transition-state theory on optB88-vdW//r2SCAN+rVV10 (no better than guessing on published processes) gives the initial uptake of tricarbonyl(1,3-cyclohexadiene)ruthenium after the inhibitor (dimethylamino)trimethylsilane (100 Pa; a layer with a one-molecule gap in each cell wherever it stays) on uncovered TiN(100) compared with amorphous SiO$_{2}$ having an OH density of 4.1 nm⁻² (p$_{precursor}$ = 10 Pa) (remark: r2SCAN+rVV10 missed its lab check on sticking probabilities; first steps on ideal surfaces, not a film's selectivity; one patch of a glass that a learned potential made; the limits are for a further step that takes 1 s or no time; the slab has a lower form; this approach missed its lab check on selectivity; uptake on SiO2 is rough; uptake on TiN(100) may be too high) a lower limit of log10(uptake rate on TiN(100) / uptake rate on SiO$_{2}$) at 150 °C of 11.0, a lower limit of log10(uptake rate on TiN(100) / uptake rate on SiO$_{2}$) at 250 °C of 8.6, an upper estimate of the log10 relative uptake rate, TiN (100) versus SiO$_{2}$, at 150 °C of 18.4 and an upper estimate of the log10 relative uptake rate, TiN (100) versus SiO$_{2}$, at 250 °C of 17.9.